DFT results

Q: What does r2SCAN meta-GGA give for palladium indium fluoride (Pd2InF8) (C2/m, monoclinic) (remark: doubtful: it includes the strain energy of another functional's geometry)?
A: The formation energy from the elements is -1.9 eV atom⁻¹.

Task: estimate the PET-OMAD-S (machine-learned potential) result for ScMg2Sb (P4/mmm).
Answer: lowest zone-centre optic mode frequency (negative when imaginary) 122.8 1/cm